Computed values

With PBE+U, we obtain for orthorhombic CoYRb4O5 (Cmcm) a largest single-site spin moment (m_max) of 2.970 Bohr magnetons.